Calculated properties

ilmenite-type magnesium metasilicate (+3% biaxial strain in the (11-20) plane, other dimensions held) was studied in LDA, where its calculated lowest direct bandgap equals 5.595 eV. In experiments on unstrained MgSiO3 (enstatite, Pbca), the band gap is 8.8 eV (300 K, normal-incidence specular reflectance). Within vdW-DF2, ordered K1.5Rb1.5H2Cl [C2, No. 5] is found to have a volume of 29 A^3/atom. Ti4Zr2GeAs2 [Amm2, No. 38] (+2% biaxial strain in the (001) plane) was studied in r2SCAN, where its a-axis lattice constant equals 3.768 Å, its b equals 12.54 Å, its unit-cell parameter c equals 6.916 Å, its mass per unit volume equals 6.058 g/cm^3, its average distance from each atom to its closest neighbor equals 2.669 Å and its smallest first-neighbour distance of germanium equals 2.528 Å. Within SevenNet-0 (machine-learned potential), AgEuSF [P4/nmm, No. 129] (remark: without LO-TO splitting) is found to have a highest phonon wavenumber at q = 0 (without LO–TO splitting) of 284 cm⁻¹. NbHf2Si2Ge [Cmmm, No. 65] was studied in PBEsol+DMFT, where its largest screened d-shell local moment in the paramagnetic phase equals 0.116 μB, its max. instantaneous d moment equals 1.696 μB and its m*/m_band equals 1.041. Within PBEsol, MnScC2 [P4/nmm, No. 129] is found to have an elastic stiffness coefficient c13 of 110.1 GPa, an elastic stiffness coefficient c33 of 465.2 GPa, an elastic stiffness coefficient c44 of 65.22 GPa, a highest spin moment of any atom of 0.989 μB, a Hill-averaged Poisson ratio of 0.308 and a vL (polycrystal) of 7.959 km s⁻¹. Within HSE06, SnGaLaCa [Amm2, No. 38] is found to have a lowest Γ-point phonon frequency excluding acoustic modes (imaginary reported as negative) of 79.30 cm⁻¹. ordered NbTe1.25S0.75 [Cm, No. 8] was studied in optB88-vdW, where its near-Fermi-level density of states (DOS, window half-width ≈ 0.4 eV) equals 0.715 states/eV per atom. Within PBEsol, SrSi2-type barium disilicide is found to have a lowest Γ-point phonon frequency excluding acoustic modes (imaginary reported as negative) of 54.51 cm⁻¹. Ti3MnPt12 [Im-3m] (on the lattice of MnCr3Pt12) was studied in PBEsol, where its net magnetization equals 0.3 Bohr magnetons per atom. C20H10N4S2 [P-1] (at 1 GPa) was studied in r2SCAN+D3(BJ), where its a-axis lattice constant equals 3.655 Å, its b equals 6.937 Å, its unit-cell parameter c equals 14.79 Å, its mass per unit volume equals 1.650 g/cm^3, its average distance from each atom to its closest neighbor equals 1.200 Å and its smallest first-neighbour distance of hydrogen equals 1.024 Å. CdAg2SiS3Te [Cm, No. 8] was studied in PET-MAD-S 1.6 (machine-learned potential), where its Voigt–Reuss–Hill shear modulus equals 16.18 GPa, its Hill-averaged Young's modulus equals 43.86 GPa, its Hill-averaged Poisson ratio equals 0.356, its vL (polycrystal) equals 3.801 km s⁻¹, its S-wave velocity of the polycrystalline material equals 1.799 km s⁻¹ and its θD^el equals 208.7 K.